crystal, space group, system, functional, volume [Å³ per atom]
Ta2V4N3, C2/m, -, HSE06, 11.2
Pb5Se4Te, R-3m, under 4 GPa pressure, GFN1-xTB (tight binding), 25.8
MoSi, Pm-3m, -, HSE06, 13.8
MgTaPt6, Cmmm, -, LDA, 15.1
TiPtGe, P-6m2, -, PET-OMat-S (machine-learned potential), 15.6
AuGa5, P-62m, -, PET-OMat-S (machine-learned potential), 18.9
Na3Sr3AsSb2, P-62m, -, PET-OMat-S (machine-learned potential), 31.0
YCo2SiSb, I4mm, -, rev-vdW-DF2, 16.7